Calculated properties

When a regular Ga-O bond near the interface of Al2O3 on In0.5Ga0.5As(110) (0.0 Å into the amorphous Al2O3 from interface 1, the upper (110) face of In0.5Ga0.5As against Al2O3, total charge 0, reaction: Ga-O + H2 → Ga-H + H-O) is calculated with r2SCAN+rVV10 + transition-state theory with a kT/h prefactor (remark: one path at one site in one model; not checked against measurements), the log10 of the zero-point-corrected forward rate per second (at 125 °C) is 5.2 and the log10 of the zero-point-corrected forward rate per second (at 400 °C) is 8.6.

We ran HSE06 + transition-state theory with a kT/h prefactor on a regular Si-O bond in the near-interface region of SiO2 on the polar surfaces of Al0.25Ga0.75N (1.6 Å into the amorphous SiO2 from interface 1, the metal face, (0001), of Al0.25Ga0.75N against SiO2, total charge 0, reaction: Si-O + HF → Si-F + H-O) (remark: one path at one site in one model; may include a change elsewhere in the stack; not checked against measurements) and found that its log10 of the zero-point-corrected forward rate per second (at 125 °C) is -7.8, its log10 of the zero-point-corrected forward rate per second (at 400 °C) is 0.9, its log10 of the zero-point-corrected reverse rate per second (at 125 °C) is -22.2 and its log10 of the zero-point-corrected reverse rate per second (at 400 °C) is -7.6.

We ran HSE06 + transition-state theory with a kT/h prefactor on a Si dangling bond backed by two Si and one Ge near the SiO2/Si0.75Ge0.25(110) interface, with the Si0.75Ge0.25 strained to Si (0.8 Å into the Si0.75Ge0.25 from interface 2, total charge +1, reaction: Si-H + H on an anion → bare Si + H2) (remark: one path at one site in one model; the H2 is bound to the site; the reactants have a lower arrangement; this method missed its lab check) and found that its log10 of the zero-point-corrected forward rate per second (at 125 °C) is 7.8 and its log10 of the zero-point-corrected forward rate per second (at 400 °C) is 10.1.

We ran r2SCAN + transition-state theory with a kT/h prefactor on an O vacancy near the interface of HfO2/SiO2 on Si(001) (model 2) (0.5 Å into the amorphous SiO2 from interface 1, the upper (001) face of Si against SiO2, total charge 0, reaction: Si-Si + H2O → Si-OH + H-Si) (remark: one path at one site in one model; the bonds that change differ from those named; not checked against measurements) and found that its log10 of the zero-point-corrected forward rate per second (at 125 °C) is -16.1, its log10 of the zero-point-corrected forward rate per second (at 400 °C) is -4.0, its log10 of the zero-point-corrected reverse rate per second (at 125 °C) is -16.3 and its log10 of the zero-point-corrected reverse rate per second (at 400 °C) is -4.1.

When a Ge dangling bond (backed by two Si and one Ge) near the interface of SiO2 on relaxed Si0.5Ge0.5(001) (0.5 Å into the Si0.5Ge0.5 from interface 2, total charge +1, reaction: Ge-H + H in a bond of the channel → bare Ge + H2) is calculated with r2SCAN + transition-state theory with a kT/h prefactor (remark: one path at one site in one model; the reactants have a lower arrangement; the same calculation in HSE06 missed its lab check), the log10 of the zero-point-corrected forward rate per second (at 125 °C) is -2.5 and the log10 of the zero-point-corrected forward rate per second (at 400 °C) is 4.0.

When C dangling bond back-bonded to three C atoms near the SiO2/diamond(111) interface (0.7 Å into the diamond from interface 1, total charge 0, reaction: C• + HF → C-F + H) is calculated with r2SCAN + transition-state theory with a kT/h prefactor (remark: one path at one site in one model; not checked against measurements), the log10 of the zero-point-corrected forward rate per second (at 125 °C) is -22.4, the log10 of the zero-point-corrected forward rate per second (at 400 °C) is -7.8, the log10 of the zero-point-corrected reverse rate per second (at 125 °C) is 2.3 and the log10 of the zero-point-corrected reverse rate per second (at 400 °C) is 6.9.

We ran HISS + transition-state theory with a kT/h prefactor on a regular Si-O bond near the interface of SiO2 on relaxed Si0.25Ge0.75(001) (2.1 Å into the amorphous SiO2 from interface 1, total charge 0, reaction: among the atoms of Si-O + H2, a step that breaks Si-O and H-H and forms Si-H and O-H) (remark: one path at one site in one model; a more direct path may be much lower; not checked against measurements) and found that its log10 of the zero-point-corrected forward rate per second (at 125 °C) is -28.8, its log10 of the zero-point-corrected forward rate per second (at 400 °C) is -11.5, its log10 of the zero-point-corrected reverse rate per second (at 125 °C) is -2.7 and its log10 of the zero-point-corrected reverse rate per second (at 400 °C) is 3.9.

We ran HSE06 + transition-state theory with a kT/h prefactor on a normal Si-O bond at the orthorhombic HfO2(100)/amorphous SiO2 interface (0.6 Å into the amorphous SiO2 from interface 1, total charge 0, reaction: among the atoms of Si-O + H2O, a step that breaks Hf-O, Hf-O and O-H and forms Hf-O and O-H) (remark: one path at one site in one model; a more direct path may be much lower; not checked against measurements) and found that its log10 of the zero-point-corrected forward rate per second (at 125 °C) is -10.2, its log10 of the zero-point-corrected forward rate per second (at 400 °C) is -0.6, its log10 of the zero-point-corrected reverse rate per second (at 125 °C) is 8.6 and its log10 of the zero-point-corrected reverse rate per second (at 400 °C) is 10.6.

We ran RPBE + transition-state theory with a kT/h prefactor on the Si dangling bond with one Ge, one O and one Si neighbour near the interface of HfO2/SiO2 on (001)-oriented Si0.5Ge0.5 strained to Si (0.7 Å into the Si0.5Ge0.5 from interface 1, the upper (001) face of Si0.5Ge0.5 against SiO2, total charge 0, reaction: Si-H → bare Si + H in a nearby bond) (remark: one path at one site in one model; the same calculation in HSE06 missed its lab check) and found that its log10 of the zero-point-corrected forward rate per second (at 125 °C) is -22.9, its log10 of the zero-point-corrected forward rate per second (at 400 °C) is -8.1, its log10 of the zero-point-corrected reverse rate per second (at 125 °C) is 3.9 and its log10 of the zero-point-corrected reverse rate per second (at 400 °C) is 7.8.

When a Ga dangling bond (backed by three N) near the interface of HfO2 on GaN(0001) (0.7 Å into the GaN from interface 1, the Ga face, (0001), of GaN against HfO2, total charge 0, reaction: Ga-H + H2O → Ga-OH + H2) is calculated with r2SCAN+rVV10 + transition-state theory with a kT/h prefactor (remark: one path at one site in one model; not checked against measurements), the log10 of the zero-point-corrected forward rate per second (at 125 °C) is -1.7, the log10 of the zero-point-corrected forward rate per second (at 400 °C) is 4.5, the log10 of the zero-point-corrected reverse rate per second (at 125 °C) is -2.8 and the log10 of the zero-point-corrected reverse rate per second (at 400 °C) is 3.9.

When a near-interface Si dangling bond backed by three C, SiO2 on 4H-SiC(11-20) (0.8 Å into the 4H-SiC from interface 1, total charge 0, reaction: Si-H + HF → Si-F + H2) is calculated with RPBE + transition-state theory with a kT/h prefactor (remark: one path at one site in one model; not checked against measurements), the log10 of the zero-point-corrected forward rate per second (at 125 °C) is -9.1, the log10 of the zero-point-corrected forward rate per second (at 400 °C) is 0.1, the log10 of the zero-point-corrected reverse rate per second (at 125 °C) is -1.4 and the log10 of the zero-point-corrected reverse rate per second (at 400 °C) is 4.7.

When intact Si–O bond near the amorphous Al2O3/amorphous SiO2 interface (0.4 Å into the amorphous Al2O3 from interface 1, total charge 0, reaction: Si-O + HF → Si-F + H-O) is calculated with r2SCAN + transition-state theory with a kT/h prefactor (remark: one path at one site in one model; an end point may not be fully relaxed; not checked against measurements), the log10 of the zero-point-corrected forward rate per second (at 125 °C) is -12.0, the log10 of the zero-point-corrected forward rate per second (at 400 °C) is -1.6, the log10 of the zero-point-corrected reverse rate per second (at 125 °C) is 2.8 and the log10 of the zero-point-corrected reverse rate per second (at 400 °C) is 7.2.